First-principles data

low-density amorphous structure of InGaZnO4 at 4.75 grams per cubic centimetre, O atom (neighbours Zn at 1.97 Å (which has 3 O), Zn at 2.06 Å (4 O), In at 2.13 Å (5 O), In at 2.28 Å (5 O); 5.88 Å from the defect) at an O vacancy (charge +1; the missing O was bonded to 2 In, 1 Ga and 1 Zn; nearest metals Ga at 1.9 Å, Zn at 2.4 Å, In at 2.7 Å, In at 2.8 Å and Zn at 3.4 Å)
functional: HSE06 on r2SCAN geometries
remark: a learned potential made the glass; this form is never the stable one in HSE06
s-orbital spin population in the atom's PAW sphere: 0.006 electrons
atomic p spin population (PAW sphere): 0.071 electrons